formula, space group, system, theory, total magnetic moment per atom [μB/atom]
Re7Fe, Fm-3m, -, DFT-PBEsol, 0.1
Pd2Ni2Al, I4/mmm, -, SCAN+rVV10, 0.3
corundum-type V2O3, R-3c, +1% biaxial strain in the (11-20) plane, DFT (LDA), 0.4
Cr2OSeBr2, Pmmn, at 1 GPa, vdW-DF-cx, 1.0
Fe5Ge2, Ibam, -, DFT-PBEsol, 1.3
FePd2Ag, P4/mmm, -, WC, 0.9
Zr2Co3NiSi4, C222, -, BEEF-vdW, 0.0
CoNiCu, I4mm, -, revTPSS, 0.7